Simulation summary

silver bismuth copper oxide (Ag<sub>2</sub>BiCu<sub>4</sub>O<sub>8</sub>) (space group P2/m)
functional: r²SCAN
net magnetic moment μ: 0.00 Bohr magnetons per atom

bismuth scandium oxide (BiSc<sub>3</sub>O<sub>6</sub>) (space group Ia-3)
functional: HSE
net magnetic moment μ: 0.00 Bohr magnetons per atom

lithium beryllium oxide (Li<sub>18</sub>Be<sub>8</sub>O<sub>17</sub>) (space group C2)
functional: r²SCAN
net magnetic moment μ: 0.00 Bohr magnetons per atom

scandium zirconium carbide (ScZr<sub>3</sub>C<sub>2</sub>) (space group P-3m1)
functional: r²SCAN
remark: the magnetic order is undecided
net magnetic moment μ: 0.11 Bohr magnetons per atom

SrCN<sub>2</sub> (space group P6<sub>3</sub>/mmc)
functional: r²SCAN
net magnetic moment μ: 0.00 Bohr magnetons per atom

Nb<sub>6</sub>Si<sub>2</sub>O<sub>11</sub> (space group P-3m1)
functional: r²SCAN
net magnetic moment μ: 0.00 Bohr magnetons per atom

Zr<sub>9</sub>C<sub>2</sub>N<sub>4</sub> (space group P-3c1)
functional: r²SCAN
net magnetic moment μ: 0.04 Bohr magnetons per atom

wurtzite BeTe
functional: r2SCANh
net magnetic moment μ: 0.00 Bohr magnetons per atom

Ni<sub>4</sub>AlCrTi<sub>9</sub>O<sub>25</sub> (space group P2<sub>1</sub>)
functional: r2SCAN+U
remark: the magnetic order is undecided
net magnetic moment μ: 0.00 Bohr magnetons per atom

barium nickel platinum oxide (Ba<sub>2</sub>NiPtO<sub>6</sub>) (space group R-3m)
functional: r2SCAN+U
remark: the magnetic order is undecided
net magnetic moment μ: 0.00 Bohr magnetons per atom

potassium barium bismuth iodide (KBa<sub>2</sub>BiI<sub>2</sub>) (space group P-3m1)
functional: r2SCAN+rVV10
net magnetic moment μ: 0.00 Bohr magnetons per atom

Ge<sub>4</sub>Se<sub>7</sub>F<sub>2</sub> (space group C2)
functional: r2SCAN+rVV10
net magnetic moment μ: 0.00 Bohr magnetons per atom

vanadium zinc silicide (V<sub>4</sub>ZnSi<sub>7</sub>) (space group C2/c)
functional: r²SCAN
net magnetic moment μ: 0.00 Bohr magnetons per atom

RaSmCdPSe<sub>2</sub> (space group Pnma)
functional: r2SCAN+rVV10
remark: 4f moments left out
net magnetic moment μ: 0.00 Bohr magnetons per atom

Li2MgBr4 (space group I4/mmm)
functional: r2SCAN+rVV10
net magnetic moment μ: 0.00 Bohr magnetons per atom

Ca<sub>4</sub>Cd<sub>3</sub>ZnHf<sub>8</sub>O<sub>24</sub> (space group P-1)
functional: r²SCAN
net magnetic moment μ: 0.00 Bohr magnetons per atom

BiTi<sub>6</sub>S<sub>13</sub>Cl (space group P3)
functional: HSE06+D3
net magnetic moment μ: 0.00 Bohr magnetons per atom

CoRhGe2 (space group P21)
functional: r²SCAN
net magnetic moment μ: 0.00 Bohr magnetons per atom

CaSiN<sub>2</sub> (space group P2<sub>1</sub>2<sub>1</sub>2<sub>1</sub>)
functional: r²SCAN
net magnetic moment μ: 0.00 Bohr magnetons per atom

Mg<sub>23</sub>Cd<sub>7</sub>AuGaO<sub>32</sub> (space group Cm)
functional: r2SCANh
net magnetic moment μ: 0.00 Bohr magnetons per atom

potassium iron oxide (KFeO<sub>2</sub>) (space group C2/c)
functional: r2SCAN+U
net magnetic moment μ: 0.00 Bohr magnetons per atom

BaSr<sub>2</sub>(O<sub>2</sub>)<sub>3</sub> (space group P-1)
functional: r²SCAN
net magnetic moment μ: 0.00 Bohr magnetons per atom

PbCu11Zn6AlGe5Se24 (space group P1)
functional: HSE
net magnetic moment μ: 0.00 Bohr magnetons per atom

tantalum molybdenum nitride (Ta<sub>2</sub>MoN<sub>3</sub>) (space group P-62m)
functional: r²SCAN
net magnetic moment μ: 0.00 Bohr magnetons per atom